Simulation summary

formula & symmetry & system & method & result \\
\hline
hexagonal Mg$_{3}$Y$_{3}$AgCuZn & P$\bar{6}$ & - & HSE06 hybrid DFT & density of states within about 0.2 eV of the Fermi energy 0.608 states/eV per atom \\
CsCl-type plutonium monoselenide & - & - & LDA (VWN) & density of states within about 0.2 eV of the Fermi energy 2.376 states/eV per atom; Fermi-surface average of v$_{F}$ 1.028 10⁵ m/s; spin polarisation of the electronic states near the Fermi level 90.48 %; highest spin moment of any atom 5.275 μ_B \\
monoclinic Ti$_{3}$Ta$_{2}$N$_{4}$ & C2/m & pressure: 4 GPa & rev-vdW-DF2 & density of states within about 0.2 eV of the Fermi energy 0.425 states/eV per atom \\
Ru2PtPdNi4 & Pmm2 & - & r2SCAN meta-GGA & density of states within about 0.2 eV of the Fermi energy 1.645 states/eV per atom \\
tetragonal Sr$_{2}$TcO$_{4}$ & I4/mmm & - & r2SCAN+rVV10 & density of states within about 0.2 eV of the Fermi energy 0.309 states/eV per atom \\
tetragonal PuAsTe & P4/nmm & - & r2SCAN meta-GGA & density of states within about 0.2 eV of the Fermi energy 0.851 states/eV per atom; spin polarisation of the electronic states near the Fermi level 74.44 %; highest spin moment of any atom 4.899 μ_B \\
tetragonal Al$_{8}$Pb & I4/mmm & - & SOGGA & density of states within about 0.2 eV of the Fermi energy 0.413 states/eV per atom \\
HfCo2Al5 & I4/mmm & - & r2SCAN meta-GGA & density of states within about 0.2 eV of the Fermi energy 0.414 states/eV per atom \\
rhombohedral Sc$_{4}$RhAu$_{2}$Ga & R$\bar{3}$m & pressure: 6 GPa & MS2 & density of states within about 0.2 eV of the Fermi energy 0.593 states/eV per atom \\
tetragonal Sc$_{5}$RuAu$_{4}$ & P4/mmm & - & GGA-PBEsol & density of states within about 0.2 eV of the Fermi energy 0.709 states/eV per atom \\
Mn2SnPb3 & Fmm2 & +2.4% biaxial strain in the (001) plane, other dimensions held & GGA-PBEsol & density of states within about 0.2 eV of the Fermi energy 0.869 states/eV per atom; spin polarisation of the electronic states near the Fermi level -34.95 %; highest spin moment of any atom 3.351 μ_B; average of the two in-plane principal stresses (tension taken as positive) 2.379 GPa \\
tetragonal SnCd$_{3}$Se$_{4}$ & I4/mmm & - & HSE06 hybrid DFT & density of states within about 0.2 eV of the Fermi energy 0.095 states/eV per atom \\
CdSnBi2 & P4/mmm & - & rVV10 & density of states within about 0.2 eV of the Fermi energy 0.601 states/eV per atom; Fermi-surface average of v$_{F}$ 8.009 10⁵ m/s \\
orthorhombic NbW$_{5}$Mo & Fmm2 & (010) plane strained biaxially by -2% & HSE03 & density of states within about 0.2 eV of the Fermi energy 0.346 states/eV per atom \\
cubic CuIr$_{7}$ & Fm$\bar{3}$m & - & DFT-LDA & density of states within about 0.2 eV of the Fermi energy 1.353 states/eV per atom \\
rhombohedral tin ditelluride & R$\bar{3}$m & - & vdW-DF-cx & density of states within about 0.2 eV of the Fermi energy 0.739 states/eV per atom; Fermi-surface average of v$_{F}$ 5.358 10⁵ m/s; arithmetic mean of the Voigt and Reuss shear moduli 9.09 GPa; Young's modulus (Voigt–Reuss–Hill average) 25.59 GPa; C11 61.32 GPa; C12 39.44 GPa \\